DFT results

r2SCAN gives Pd<sub>2</sub>NiNaO<sub>4</sub> (P4<sub>2</sub>/mmc) a formation energy from the elements of -1.00 eV per atom.
PBEsol+DMFT at 600 K predicts that rutile MnF<sub>2</sub> (P4<sub>2</sub>/mnm) (double counting: following, kelvin: 600) has a proportion of states on the magnetic ions at the poorer edge of the DMFT band gap, defined as 0 if the gap is absent or set by a broad band of 0.0 %.
DD-RSH-CAM with spin-orbit coupling predicts that Ba<sub>2</sub>Na<sub>2</sub>OTe<sub>2</sub> (I4/mmm) has a calculated electronic band gap of 2.87 eV.
r2SCAN predicts that CdTbRbTe<sub>3</sub> (Cmcm) has a volume per atom of 36.6 A^3/atom.